Simulation summary

We ran DFT (r2SCAN) on Ba5InI4 [I4/m] and found that its magnetic moment is 0.00 μ_B/atom.
When chalcopyrite AgInS2 [I-42d] is calculated with hybrid DFT (HSE06), the calculated direct gap E_g^dir is 1.52 eV, the theoretical density is 4.80 g/cc and the energy above the lowest-energy combination of other phases is -63 meV atom⁻¹. Experimentally, it has a band gap of 1.9 eV (chalcopyrite) and a density of 5 g/cm³ (chalcopyrite, X-ray).
We ran DFT (r2SCAN) on Fe4Ni3 [I4/mmm] and found that its theoretical density is 8.41 g/cc, its energy above the lowest-energy combination of other phases is 11 meV atom⁻¹, its cohesive energy (E_coh) is 4.74 eV atom⁻¹ and its DOS at E_F is 0.63 per eV per atom.
We ran r²SCAN+rVV10 on HgZn2Se3 [Cc] and found that its theoretical density is 6.45 g/cc, its energy above the lowest-energy combination of other phases is 15 meV atom⁻¹ and its cohesive energy (E_coh) is 2.66 eV atom⁻¹.
When RhCu4 [R-3m] is calculated with DFT (r2SCAN), the theoretical density is 9.82 g/cc, the energy above the lowest-energy combination of other phases is 28 meV atom⁻¹, the cohesive energy (E_coh) is 4.18 eV atom⁻¹ and the DOS at E_F is 0.49 per eV per atom.
We ran r²SCAN+rVV10 on Ag3TaTe2Se2 [Cmm2] and found that its heat of formation is -0.33 eV atom⁻¹.
We ran TASK on InAlO3 [P63/mmc] and found that its calculated E_g,dir^TASK − E_g,fund^TASK is 0.29 eV.
When the HfAsTe (011) surface [Immm] is calculated with r²SCAN+rVV10, the workfunction is 5.01 eV.
When La6WO12 [R-3] is calculated with DFT (r2SCAN), the high-frequency dielectric constant ε_∞ (r2SCAN) is 4.39.
When the YRu2O6 (10-11) surface [P-31m] is calculated with DFT (r2SCAN), the workfunction is 5.44 eV.
When rock-salt LaO is calculated with DFT (r2SCAN), the heat of formation is -3.03 eV atom⁻¹.
We ran DFT (r2SCAN) on wurtzite-stannite Cu2MgSiS4 and found that its magnetic moment is 0.00 μ_B/atom.